- aluminum self-interstitial diffusing along the symmetrical Σ3 (112)[1-10] tilt boundary in CsCl-structured IrAl: r2SCAN meta-GGA (remark: not checked against measurements) E$_{seg}$ relative to the same defect in bulk IrAl (negative = bound) -2.92 eV
- diffusion of the Ir vacancy along the coincidence interface of IrAl(110) with Ta-terminated WC-type TaN(0001), matched at 9:16 surface cells, rotated by 5.9°, TaN strained by -0.4% and -4.2%: DFT (PBEsol) (remark: the same calculation in r2SCAN missed its lab check; an idealized interface) E$_{seg}$ relative to the same defect in bulk IrAl (negative = bound) 0.96 eV